We ran PBEsol on the SnMgSr(100) surface [Pnma] (t_film = 16.2 Å) and found that its E_vac − EF is 4.2 eV.
We ran r2SCAN on the AlIr2ZrCa(100) surface [I-4m2] (t_film = 4.2 Å) and found that its γ_surf is 1.4 J m⁻².
We ran r2SCAN on Ag substituting for Pt (site 2 of 4) in Ti2Pt9Pd [P4/mmm] (1 in 18) and found that its a-axis length is 3.919 angstrom, its unit cell dimension c is 11.87 angstrom, its ⟨d⟩ from the doped site to its 12 NNs is 2.812 angstrom and its relative change in volume per atom is 0.608 %.
We ran r2SCAN on the AlZnCuNi(110) surface [F-43m] (t_film = 6.1 Å) and found that its average DOS within approximately ±0.2 eV of the Fermi level is 0.402 states/eV per atom.
We ran HSE06 on a neutral Al interstitial in CaCuAl [I4/mmm] (30-atom cell) and found that its average DOS within approximately ±0.4 eV of the Fermi level is 0.267 states/eV per atom.
When Ge3Si [I-42d] is calculated with HSE06, the enthalpy of formation is 0.0 eV atom⁻¹.
When Sn5GeSi5C [Cm] is calculated with PET-OMat-S (machine-learned potential), the bulk modulus B0 is 60 GPa.
When ZrTaSi [P4/nmm] is calculated with optB88-vdW (remark: doubtful: it includes the strain energy of another functional's geometry), the enthalpy of formation is -0.7 eV atom⁻¹.
We ran PBEsol+DMFT on FeKAs [P4/nmm] and found that its largest screened d-shell local moment in the paramagnetic phase is 0.637 μB, its largest unscreened (instantaneous) d-shell local moment is 1.888 μB and its effective mass enhancement is 1.698.
We ran PBEsol on the (10-11) surface of Ca4Se3 [R-3m] (10.6 Å film) (remark: doubtful: the cells may differ in a second way, such as a distortion that only some of them made, so their differences needn't come from the stated change) and found that its average DOS within approximately ±0.2 eV of the Fermi level is 0.360 states/eV per atom.
When the Ni4TiP2(001) surface [P42/mnm] (t_film = 8.8 Å) is calculated with PBEsol, the γ_surf is 2.2 J m⁻².
We ran optB88-vdW on the (010) surface of Ba2HgAsSb [P21/m] (7.1 Å film) and found that its computed Eg (direct) is 0.367 eV.
When the (001) surface of MnAl2Ge [Cmcm] (11.8 Å film) is calculated with r2SCAN (remark: doubtful: it includes the strain energy of another functional's geometry), the γ_surf is 1.6 J m⁻².
We ran r²SCAN0 on a Cl dopant on a Br site in CoK2F2Br2 [C2/m] (12.5% Cl-doped) and found that its computed max. energy gap near EF is 6.144 eV, its computed HOMO-LUMO energy gap ΔEHL is 6.144 eV, its total spin magnetic moment of the cell is 12 μB and its max. atomic spin moment ms is 2.767 μB.
We ran PBEsol on CuAgAuPd [P4mm] and found that its bulk modulus B0 is 163 GPa.
We ran revTPSS on the (100) surface of Ag2SiSe3 [Cmc21] (6.0 Å film) and found that its ionization potential is 5.4 eV.